Simulation summary

Compound & Symmetry & Functional & Calculated bandgap energy [eV] \\
\hline
tetragonal SrLa₂AlN & P4/mmm & DFT-HSE06 & 0.0 \\